Calculated properties

At the RPBE ΔSCF on r2SCAN+rVV10 geometries level, a surface Ta atom (bonded to H and 5 N, and to B of the adsorbate; 0.6 Å below the adsorbate-free surface's top heavy atom; one of 2 alike) beside reacted B2H6 (rearranged) on TaN(100) (cubic, clean, distorted) (θ = 0.65 nm⁻²) (remark: its lab check passed, but had no case like this; the thin slab distorts; the surface is metastable, as it has a lower form; the slab is probably too thin, so it may be 0.4 eV off; its calibration, in a metal, may not carry over; other products may be lower) shows a Ta 4f7/2 binding energy (referenced to the Fermi level, calibrated to one measured line) of 23.64 eV.